According to DFT-r2SCAN, Cu on Zn's site in zinc-blende ZnSe (space group F-43m) (in its lowest form at each charge) (remark: not checked against measurements) has an algebraically smallest eigenvalue of P$_{ij}$, the elastic dipole tensor, in the 0 charge state (positive if the crystal expands) of -3.7 eV, a median of the three elastic dipole tensor eigenvalues for the defect with charge 0 (positive when the crystal tends to expand) of -0.7 eV and a maximum eigenvalue of the elastic dipole tensor P$_{ij}$ for q = 0 (positive = expansive) of -0.7 eV. At the DFT-HSE06 level, the V$_{\mathrm{As}}$-Be$_{\mathrm{B}}$ complex in c-BAs (most stable configuration of each charge state) (remark: not checked against measurements) shows an algebraically smallest eigenvalue of P$_{ij}$, the elastic dipole tensor, in the 0 charge state (positive if the crystal expands) of -7.1 eV, a median of the three elastic dipole tensor eigenvalues for the defect with charge 0 (positive when the crystal tends to expand) of 0.4 eV and a maximum eigenvalue of the elastic dipole tensor P$_{ij}$ for q = 0 (positive = expansive) of 0.4 eV. At the DFT-r2SCAN level, the C$_{\mathrm{N}}$-C$_{\mathrm{N}}$ complex in zincblende BN (most stable configuration of each charge state) (remark: not checked against measurements) shows an algebraically smallest eigenvalue of P$_{ij}$, the elastic dipole tensor, in the -1 charge state with E$_F$ at the valence-band edge (positive if the crystal expands) of 2.4 eV, an elastic dipole P$_{mid}$ (intermediate eigenvalue, positive for outward expansion of the crystal), charge -1, E$_F$ = VBM of 11.8 eV and a largest principal elastic dipole component, q = -1, Fermi level referenced to and set at the VBM (positive sign for lattice dilation) of 14.6 eV. At the DFT-HSE06 level, the Ti$_{\mathrm{Hf}}$-Mg$_{\mathrm{Hf}}$ complex in ordered Hf$_{0.5}$Zr$_{0.5}$O$_2$ (space group Pc) (chemically ordered alloy, most stable configuration at every charge state) (remark: not checked against measurements) shows an algebraically smallest eigenvalue of P$_{ij}$, the elastic dipole tensor, in the 0 charge state (positive if the crystal expands) of -8.7 eV, a median of the three elastic dipole tensor eigenvalues for the defect with charge 0 (positive when the crystal tends to expand) of -3.3 eV and a maximum eigenvalue of the elastic dipole tensor P$_{ij}$ for q = 0 (positive = expansive) of 4.3 eV. According to DFT-r2SCAN, the Ga$_{\mathrm{i}}$-Ca$_{\mathrm{Ga}}$ complex in GaN (most stable configuration of each charge state) (remark: not checked against measurements) has an algebraically smallest eigenvalue of P$_{ij}$, the elastic dipole tensor, in the 0 charge state (positive if the crystal expands) of 26.0 eV, a median of the three elastic dipole tensor eigenvalues for the defect with charge 0 (positive when the crystal tends to expand) of 35.1 eV and a maximum eigenvalue of the elastic dipole tensor P$_{ij}$ for q = 0 (positive = expansive) of 48.6 eV. According to DFT-HSE06, C on Si's site next to S on Si's site in diamond cubic Si (space group Fd-3m) (in its lowest form at each charge) has an algebraically smallest eigenvalue of P$_{ij}$, the elastic dipole tensor, in the 0 charge state (positive if the crystal expands) of -19.0 eV, a median of the three elastic dipole tensor eigenvalues for the defect with charge 0 (positive when the crystal tends to expand) of -19.0 eV and a maximum eigenvalue of the elastic dipole tensor P$_{ij}$ for q = 0 (positive = expansive) of 3.5 eV. At the DFT-PBEsol level, the V$_{\mathrm{O}}$-N$_{\mathrm{O}}$ complex in MgO (most stable configuration on the diffusion path) (remark: a rival form or path lies close; not checked against measurements) shows an algebraically smallest eigenvalue of P$_{ij}$, the elastic dipole tensor, in the -1 charge state with E$_F$ at the valence-band edge (positive if the crystal expands) of 6.4 eV, an elastic dipole P$_{mid}$ (intermediate eigenvalue, positive for outward expansion of the crystal), charge -1, E$_F$ = VBM of 7.0 eV and a largest principal elastic dipole component, q = -1, Fermi level referenced to and set at the VBM (positive sign for lattice dilation) of 7.2 eV. According to DD-r²SCAN, the V$_{\mathrm{Si}}$-S$_{\mathrm{C}}$ complex in 4H-SiC (most stable configuration of each charge state) (remark: not checked against measurements) has an algebraically smallest eigenvalue of P$_{ij}$, the elastic dipole tensor, in the -1 charge state with E$_F$ at the valence-band edge (positive if the crystal expands) of 6.4 eV, an elastic dipole P$_{mid}$ (intermediate eigenvalue, positive for outward expansion of the crystal), charge -1, E$_F$ = VBM of 10.8 eV and a largest principal elastic dipole component, q = -1, Fermi level referenced to and set at the VBM (positive sign for lattice dilation) of 18.2 eV. According to DFT-HSE06, the Zn$_{\mathrm{Ga}}$-Ga$_{\mathrm{As}}$ complex in GaAs (most stable configuration of each charge state) has an algebraically smallest eigenvalue of P$_{ij}$, the elastic dipole tensor, in the -1 charge state with E$_F$ at the valence-band edge (positive if the crystal expands) of -2.5 eV, an elastic dipole P$_{mid}$ (intermediate eigenvalue, positive for outward expansion of the crystal), charge -1, E$_F$ = VBM of 6.5 eV and a largest principal elastic dipole component, q = -1, Fermi level referenced to and set at the VBM (positive sign for lattice dilation) of 6.5 eV. At the DFT-r2SCAN level, the W$_{\mathrm{Hf}}$-Al$_{\mathrm{Hf}}$ complex in baddeleyite-type HfO$_2$ (most stable configuration of each charge state) (remark: the supercell may bias an open shell's anisotropy; not checked against measurements) shows an algebraically smallest eigenvalue of P$_{ij}$, the elastic dipole tensor, in the 0 charge state (positive if the crystal expands) of -24.4 eV, a median of the three elastic dipole tensor eigenvalues for the defect with charge 0 (positive when the crystal tends to expand) of -10.6 eV and a maximum eigenvalue of the elastic dipole tensor P$_{ij}$ for q = 0 (positive = expansive) of -5.7 eV. At the DD-r²SCAN level, the Sr$_{\mathrm{Zr}}$-N$_{\mathrm{O}}$ complex in baddeleyite (ZrO$_2$) (most stable configuration of each charge state) (remark: not checked against measurements) shows an algebraically smallest eigenvalue of P$_{ij}$, the elastic dipole tensor, in the +3 charge state with E$_F$ at the valence-band edge (positive if the crystal expands) of 10.5 eV, an elastic dipole P$_{mid}$ (intermediate eigenvalue, positive for outward expansion of the crystal), charge +3, E$_F$ = VBM of 20.5 eV and a largest principal elastic dipole component, q = +3, Fermi level referenced to and set at the VBM (positive sign for lattice dilation) of 24.1 eV. According to DFT-r2SCAN, the Sc$_{\mathrm{Al}}$-S$_{\mathrm{N}}$ complex in AlN (most stable configuration of each charge state) (remark: not checked against measurements) has an algebraically smallest eigenvalue of P$_{ij}$, the elastic dipole tensor, in the 0 charge state (positive if the crystal expands) of 22.3 eV, a median of the three elastic dipole tensor eigenvalues for the defect with charge 0 (positive when the crystal tends to expand) of 27.2 eV and a maximum eigenvalue of the elastic dipole tensor P$_{ij}$ for q = 0 (positive = expansive) of 29.9 eV.